Simulation summary

We ran r2SCAN, with a whole hole on UTaC₂ in #166 (element: C, hole: whole) and found that its cross-section σ at the first carbon K-edge NEXAFS peak with a full 1s hole is 2.486 Mb.